H diffusion along the coincidence interface of Ru(0001) with O-terminated α-quartz SiO2(0001) (matched at 13:4 surface cells, rotated by 13.9°, SiO2 strained by -0.9% and -0.9%) was studied in DFT (r2SCAN) (remark: this method missed its lab check; an idealized interface; metastable, as the host can rebuild around the defect; some host atoms leave their sites in the lowest form), where its total activation energy for diffusion along [2-1-10] equals 1.63 eV, its total activation energy for diffusion along [01-10] equals 1.63 eV, its change in diffusion activation energy from bulk to boundary (direction of lowest activation energy) equals 1.11 eV and its minimum Q_gb plus segregation energy, relative to lattice diffusion equals -0.22 eV. A chromium dopant on a silicon site in zinc-blende Si0.5Ge0.5 (an ordered alloy, charge -1, spin 3/2, about C3v symmetry, nucleus: Cr with 4 Ge at 2.45 to 2.46 Å, part of the defect and with the most spin) was studied in r2SCAN on HSE06 geometries (remark: transition-metal guests' couplings missed their lab check; may be spin-contaminated; the orbital term is left out, and may be large; in a test radical the isotropic part was over 25% off the all-electron value), where its isotropic ⁵³Cr hyperfine coupling constant equals -4.33 MHz and its ⁵³Cr dipolar hyperfine coupling A_dip (A∥ = A_iso + 2A_dip) equals -3.43 MHz. A platinum dopant on a gallium site in zinc-blende gallium arsenide (charge +1, no free-carrier scattering) was studied in PBEsol (partly with r2SCAN force constants) + T-matrix and Boltzmann transport (remark: the same calculation in r2SCAN missed its lab check on dopants that give free carriers; the defect's scattering is probably a little low; rough, as its electronic state depends on the k-points; the force constants are rough; sensitive to a small gap between the defect's levels), where its critical defect density n_c for a 10% loss of lattice thermal conductivity (LTC) at 300 K equals 2e+18 cm^-3 and its critical defect density n_c for a 50% loss of lattice thermal conductivity (LTC) at 300 K equals 4.2e+19 cm^-3. Iridium replacing aluminum at the 60-degree (1/2)⟨110⟩ dislocation in aluminum (Al) in Fm-3m (Burgers vector 1/2⟨110⟩, line along ⟨110⟩, glide plane (111), one defect per 8.5 Å of line) was studied in DFT (PBEsol), where its Ir nearest-neighbour distance in bulk equals 2.76 Å and its Löwdin charge of Ir in the bulk equals 0.28 e.